Calculations on PaAs<sub>2</sub> in P4/nmm, no. 129 with rev-vdW-DF2 yield a density of 9.72 g/cm³, an energy above competing phases of -118 meV/atom and a states at Fermi level of 0.66 per eV per atom.
With Boltzmann equation in r²SCAN+rVV10, with Se's mass set to 127.6, we obtain for Cu<sub>3</sub>SbSe<sub>4</sub> in I-42m, no. 121 (temperature: 300, mass of: Se, mass: 127.6) (remark: without scattering by electrons) a lattice thermal conductivity along b at 300 K by the Boltzmann equation in r2SCAN, with one element's mass changed of 5.39 W/(m K) and a lattice thermal conductivity along c at 300 K by the Boltzmann equation in r2SCAN, with one element's mass changed of 4.27 W/(m K).